Calculated properties

LiOsF6 (R-3) / DFT (LDA) (remark: doubtful: it includes the strain energy of another functional's geometry) / formation energy: -2.23 eV/atom
SrRhO6I (P312) / DFT-r2SCAN (remark: doubtful: two programs disagree under PBEsol) / formation energy: -1.39 eV/atom
Sc5Pt4Zn (P4/mmm) / MACE-MPA-0 (machine-learned potential) / formation energy: -1.07 eV/atom
W2Mo5 (I4/mmm) / DFT-HSE06 / formation energy: 0.00 eV/atom